First-principles data

Formula; Case; Method; Remark; Initial-state O 1s binding-energy shift (relative to its element's mean in the defect-free film) [eV]; Initial-state O 1s binding-energy shift (relative to the same atom without the defect) [eV]
low-density amorphous InGaZnO4 (4.75 g/cm³); "O atom (bonded to 4 In; 3.47 Å from the defect) at interstitial H (charge -1; as a hydroxyl; nearest metals Ga at 2.5 Å, Zn at 2.7 Å, In at 2.8 Å, In at 3.1 Å and In at 3.1 Å)"; r²SCAN; "not checked against measurements; a learned potential made the glass; metals trap two of the electrons, and in HSE06 such forms are almost never as stable as charge +1; includes a lasting rearrangement of the glass; without the cell's charged background, about 0.2 eV higher per unit of positive charge; with the core hole its sign may differ"; 0.43; 0.31